DFT results

Al7P4As2Sb (space group R3m) was studied in PET-OMat-S (machine-learned potential), where its shear modulus (Hill average) equals 39.84 GPa, its Young's modulus (Hill average) equals 100.6 GPa, its elastic constant C11 equals 127.3 GPa, its elastic constant C12 equals 43.67 GPa, its elastic constant C13 equals 37.11 GPa and its elastic constant C33 equals 145.5 GPa.